First-principles data

Q: What does r2SCAN give for tellurium incorporated on the phosphorus sublattice in GaP (minimum-energy configuration at every charge state) (remark: not checked against measurements)?
A: The diagonal component of the isotropic elastic dipole tensor, P_11 = P_22 = P_33 (charge state +1, E_F at VBM, positive for lattice expansion) is 9.1 eV.